LDA predicts that the (110) facet of MgRhScZn [#216] (thickness t = 4.5 Å) has an electronic DOS in a window of about ±0.2 eV centered on the Fermi energy of 0.984 states/eV per atom. r2SCAN gives the (100) facet of Si2Ta2Ti [#127] (thickness t = 13.2 Å) an electronic DOS in a window of about ±0.2 eV centered on the Fermi energy of 0.556 states/eV per atom. r2SCAN predicts that the (010) surface of PdAuBi4 [P21/c] (3.4 Å film) has an electronic DOS in a window of about ±0.2 eV centered on the Fermi energy of 0.448 states/eV per atom. LDA gives the (0001) facet of AlCo2Ge2 [#164] (thickness t = 9.4 Å) an electronic DOS in a window of about ±0.2 eV centered on the Fermi energy of 0.441 states/eV per atom.